[DFT (PBE)] BiAuNi2(110) surface [Fm-3m], 6.7-Å-thick slab: work function = 4.4 eV
[DFT (PBEsol)] NiCoSi2(001) surface [P2_1], 4.4-Å-thick slab: work function = 4.8 eV
[DFT-LDA] ZrS(001) surface [P4/nmm], 10.7-Å-thick slab: work function = 3.5 eV
[rev-vdW-DF2] Al2CuIr(110) surface [Cmme], 8.7-Å-thick slab: work function = 5.0 eV
[r2SCAN meta-GGA] CuNiCo(100) surface [I4mm], 6.2-Å-thick slab: work function = 4.4 eV
[DFT (PBE)] MoRu [P-6m2], (11-20) surface, 8.3 Å film: work function = 4.1 eV
[DFT (PBEsol)] CoIrGe2(100) surface [P2_1], 4.7-Å-thick slab: work function = 4.6 eV
[DFT (PBE)] BiAgS(010) surface [Pnma], 8.8-Å-thick slab: work function = 4.5 eV